formula & symmetry & functional & remark & energy of the lowest plasmon for the best-conducting or the mean polarisation [eV] \\
\hline
hafnium tungsten silicide HfWSi & Pnma, #62 & r2SCAN, for the best-conducting or the mean polarisation & above a zero of ε1 at 1.45 eV that is too damped to count & 21.52 \\